Calculated properties

r2SCAN meta-GGA gives an extra C atom in amorphous WN (mean over cells, at the most stable site) (remark: a most stable site has a host atom moved to another place, and a lower one may have been missed; a learned potential made the glass) a carbon–host closest-approach distance of 2.03 Å and a number of nearest neighbors of C of 5.3.